Within r2SCAN, Ni2AuAl3 (space group P4/mmm, No. 123) is found to have a states at the Fermi level per eV per atom of its element (Ni 3d) of 0.36, a states at the Fermi level per eV per atom of its element (Au 5d) of 0.066 and a states at the Fermi level per eV per atom of its element (Al 3p) of 0.22.
Within r2SCAN, Ca4Pd3 (space group C2/c, No. 15) is found to have a states at the Fermi level per eV per atom of its element (Ca 3d) of 0.36 and a states at the Fermi level per eV per atom of its element (Pd 4d) of 0.11.
Within r2SCAN, PdAg4Zn15 (space group P4/mmm, No. 123) is found to have a states at the Fermi level per eV per atom of its element (Pd 4d) of 0.12, a states at the Fermi level per eV per atom of its element (Ag 4d) of 0.029 and a states at the Fermi level per eV per atom of its element (Zn 3d) of 0.004.
Y8CTe3Se3 (space group R-3m, No. 166) was studied in r2SCAN+rVV10, where its states at the Fermi level per eV per atom of its element (Y 4d) equals 0.81, its states at the Fermi level per eV per atom of its element (C 2p) equals 0.033, its states at the Fermi level per eV per atom of its element (Te 5s) equals 0.006, its states at the Fermi level per eV per atom of its element (Te 5p) equals 0.066 and its states at the Fermi level per eV per atom of its element (Se 4p) equals 0.055.
NiSe4 (space group P21/c, No. 14) was studied in r2SCAN+rVV10, where its states at the Fermi level per eV per atom of its element (Ni 3d) equals 0.41 and its states at the Fermi level per eV per atom of its element (Se 4p) equals 0.50.
CaNi2GeSi (space group I4mm, No. 107) was studied in r2SCAN, where its states at the Fermi level per eV per atom of its element (Ca 3d) equals 0.35, its states at the Fermi level per eV per atom of its element (Ni 3d) equals 0.68, its states at the Fermi level per eV per atom of its element (Ge 4s) equals 0.038, its states at the Fermi level per eV per atom of its element (Ge 4p) equals 0.41 and its states at the Fermi level per eV per atom of its element (Si 3p) equals 0.40.
Within r2SCAN, TaRu3 (space group R-3m, No. 166) is found to have a states at the Fermi level per eV per atom of its element (Ta 5d) of 0.55 and a states at the Fermi level per eV per atom of its element (Ru 4d) of 1.13.
Within r2SCAN, Mg2MoRh5B2 (space group P4/mbm, No. 127) is found to have a states at the Fermi level per eV per atom of its element (Mo 4d) of 0.98, a states at the Fermi level per eV per atom of its element (Rh 4d) of 0.37 and a states at the Fermi level per eV per atom of its element (B 2p) of 0.11.
Pd4Pt2Sn (space group C2/m, No. 12) was studied in r2SCAN, where its states at the Fermi level per eV per atom of its element (Pd 4d) equals 0.44, its states at the Fermi level per eV per atom of its element (Pt 5d) equals 1.00, its states at the Fermi level per eV per atom of its element (Sn 5s) equals 0.072 and its states at the Fermi level per eV per atom of its element (Sn 5p) equals 0.18.
ScZn3 (space group Cmcm, No. 63) was studied in r2SCAN, where its states at the Fermi level per eV per atom of its element (Sc 3d) equals 1.02 and its states at the Fermi level per eV per atom of its element (Zn 3d) equals 0.009.
Ba3Tl4Sb4 (space group Immm) was studied in r2SCAN+rVV10, where its states at the Fermi level per eV per atom of its element (Ba 5d) equals 0.075, its states at the Fermi level per eV per atom of its element (Tl 6s) equals 0.098, its states at the Fermi level per eV per atom of its element (Tl 6p) equals 0.13, its states at the Fermi level per eV per atom of its element (Sb 5s) equals 0.024 and its states at the Fermi level per eV per atom of its element (Sb 5p) equals 0.16.
Cu2AsTeSe2 (space group Cmc21) was studied in r2SCAN, where its states at the Fermi level per eV per atom of its element (Cu 3d) equals 0.46, its states at the Fermi level per eV per atom of its element (As 4s) equals 0.12, its states at the Fermi level per eV per atom of its element (As 4p) equals 0.12, its states at the Fermi level per eV per atom of its element (Te 5s) equals 0.006, its states at the Fermi level per eV per atom of its element (Te 5p) equals 0.78 and its states at the Fermi level per eV per atom of its element (Se 4p) equals 0.60.